DFT results

Formula & Symmetry & Case & Method & Remark & Result \\
\hline
Mg2P2Sr & P-3m1 & - & PET-MAD-S 1.6 (machine-learned potential) & - & VRH shear modulus G 44.37 GPa; Young's modulus E in the Hill approximation 104.4 GPa; elastic stiffness constant C11 114.3 GPa; elastic stiffness constant C12 27.60 GPa; elastic stiffness constant C13 25.19 GPa; elastic stiffness constant C33 100.4 GPa \\
ordered Ba0.5Ca0.5HfO3 & P4/mmm & - & r2SCAN meta-GGA & doubtful & hole effective mass (harmonic mean over directions) 1.221 mₑ \\
Co3NiPt & P3m1 & - & SevenNet-0 (machine-learned potential) & - & VRH shear modulus G 29.28 GPa; Young's modulus E in the Hill approximation 83.33 GPa; elastic stiffness constant C11 224.5 GPa; elastic stiffness constant C12 174.8 GPa; elastic stiffness constant C13 118.2 GPa; elastic stiffness constant C33 360.0 GPa \\
MoS4Ti & P-6m2 & - & GFN1-xTB (tight binding) & doubtful: it relaxed to a cell whose proportions differ from the given one's by over 8% & lowest Γ-point phonon frequency excluding acoustic modes (imaginary reported as negative) 16.45 cm-1 \\
AgInS2 & I-42d & on the lattice of AgInSe2 & DFT-LDA & without LO-TO splitting & highest-frequency Γ mode without LO–TO splitting 269 cm-1 \\
HfPtS4 & P2/m & +2% equibiaxial strain in (100) & GW (G0W0@LDA) & - & theoretical Eg 1.2 eV \\
Cs2Ge2Br3I3 & Cm & - & DFT (PBEsol) & - & hole effective mass (harmonic mean over directions) 0.056 mₑ \\
Ba2ZrSnO6 & P4/mmm & - & DFT-LDA & - & formation enthalpy -3.2 eV per atom \\